{"formula": "4H-silicon carbide", "case": "F-F pair (F_C–F_i), minimum-energy configuration at every charge state", "xc": "HSE06", "remark": "not checked against measurements", "lowest principal elastic dipole moment at charge +1 and E_F = E_v (positive sign: defect expands the lattice) [eV]": 10.8, "P_2 (principal elastic dipole components ordered P_1 ≤ P_2 ≤ P_3, positive = expansive), q = +1, E_F = E_VBM [eV]": 13.7, "highest elastic dipole principal value for the defect with charge +1, Fermi level at the top of the valence band (expansion positive) [eV]": 23.3}
{"formula": "wurtzite GaN", "sg": "P63mc", "case": "Mg on Ga's site next to interstitial F, in its lowest form at each charge", "xc": "DD-r2SCAN", "remark": "not checked against measurements", "minimum principal component of the elastic dipole tensor for q = 0 (positive = expansive) [eV]": 12.2, "median of the three elastic dipole tensor eigenvalues for the defect with charge 0 (positive when the crystal tends to expand) [eV]": 13.7, "maximum eigenvalue of the elastic dipole tensor P_ij for q = 0 (positive = expansive) [eV]": 21.8}
{"formula": "alpha-alumina", "sg": "R-3c", "case": "substitutional As impurity at the O site, minimum-energy configuration at every charge state", "xc": "r2SCAN", "remark": "not checked against measurements", "lowest principal elastic dipole moment at charge +1 and E_F = E_v (positive sign: defect expands the lattice) [eV]": 21.4, "P_2 (principal elastic dipole components ordered P_1 ≤ P_2 ≤ P_3, positive = expansive), q = +1, E_F = E_VBM [eV]": 27.9, "highest elastic dipole principal value for the defect with charge +1, Fermi level at the top of the valence band (expansion positive) [eV]": 44.9}
{"formula": "c-silicon", "case": "N-O pair (N_Si–O_i), minimum-energy configuration at every charge state", "xc": "r2SCAN", "lowest principal elastic dipole moment at charge -1 and E_F = E_v (positive sign: defect expands the lattice) [eV]": -17.9, "P_2 (principal elastic dipole components ordered P_1 ≤ P_2 ≤ P_3, positive = expansive), q = -1, E_F = E_VBM [eV]": -7.3, "highest elastic dipole principal value for the defect with charge -1, Fermi level at the top of the valence band (expansion positive) [eV]": 7.2}
{"formula": "HfO2", "sg": "Pca21", "case": "F on O's site next to Si on Hf's site, in its lowest form at each charge", "xc": "r2SCAN", "remark": "not checked against measurements", "lowest principal elastic dipole moment at charge -1 and E_F = E_v (positive sign: defect expands the lattice) [eV]": 9.1, "P_2 (principal elastic dipole components ordered P_1 ≤ P_2 ≤ P_3, positive = expansive), q = -1, E_F = E_VBM [eV]": 12.1, "highest elastic dipole principal value for the defect with charge -1, Fermi level at the top of the valence band (expansion positive) [eV]": 17.9}
{"formula": "beta-silicon nitride", "sg": "P63/m", "case": "substitutional Ti impurity at the Si site, minimum-energy configuration at every charge state", "xc": "DD-r2SCAN", "remark": "the supercell may bias an open shell's anisotropy; not checked against measurements", "lowest principal elastic dipole moment at charge -2 and E_F = E_v (positive sign: defect expands the lattice) [eV]": 10.0, "P_2 (principal elastic dipole components ordered P_1 ≤ P_2 ≤ P_3, positive = expansive), q = -2, E_F = E_VBM [eV]": 24.6, "highest elastic dipole principal value for the defect with charge -2, Fermi level at the top of the valence band (expansion positive) [eV]": 26.7}
{"formula": "wurtzite aluminum nitride", "sg": "P63mc", "case": "aluminum–nitrogen divacancy (Va_Al–Va_N), minimum-energy configuration at every charge state", "xc": "HSE06", "remark": "not checked against measurements", "lowest principal elastic dipole moment at charge -2 and E_F = E_v (positive sign: defect expands the lattice) [eV]": -12.4, "P_2 (principal elastic dipole components ordered P_1 ≤ P_2 ≤ P_3, positive = expansive), q = -2, E_F = E_VBM [eV]": 9.6, "highest elastic dipole principal value for the defect with charge -2, Fermi level at the top of the valence band (expansion positive) [eV]": 12.7}
{"formula": "monoclinic gallium oxide", "case": "interstitial C, minimum-energy configuration at every charge state", "xc": "DD-r2SCAN", "remark": "not checked against measurements", "lowest principal elastic dipole moment at charge +2 and E_F = E_v (positive sign: defect expands the lattice) [eV]": 3.6, "P_2 (principal elastic dipole components ordered P_1 ≤ P_2 ≤ P_3, positive = expansive), q = +2, E_F = E_VBM [eV]": 12.5, "highest elastic dipole principal value for the defect with charge +2, Fermi level at the top of the valence band (expansion positive) [eV]": 30.3}